Simulation summary

DFT-r2SCAN predicts that the (0001) PbCu₂SiS₄ surface [P3₂21, trigonal] (remark: on (0001), next to Cu and S) has a ΔE‡_diss(H₂*, r²SCAN) of 0.84 eV, a ΔE‡_diss from H₂(g) (r²SCAN) of 0.658 eV, a dissociative chemisorption energy of H₂ with fragments on neighbouring sites at the r²SCAN level of 0.06 eV and an E_TS(H₂ dissociation, r²SCAN) of 0.66 eV.

DFT-r2SCAN gives Sr2Pt2Sn [C2/c] a density ρ of 9.07 g/cm³, an energy relative to the most stable decomposition products of -22 meV per atom, an atomization energy per atom of 4.58 eV atom⁻¹ and a N(E_F) of 0.52 per eV per atom.

DFT-r2SCAN gives the (311) Hf₂Ni₃Al₅ surface [Fm-3m, cubic] (spin-paired calculation) a surface formation energy of 1.67 J/m².

the study of a defect (r2SCAN+rVV10, against HSE06's band edges) predicts that the Nᵢ defect in zinc telluride (ZnTe) [P6₄22, hexagonal] has an energy of formation of the defect with the Fermi energy at the gap centre, in the growth limit that favours it of 2.77 eV and an interstitial formation energy at mid-gap (elemental reference) of 1.74 eV.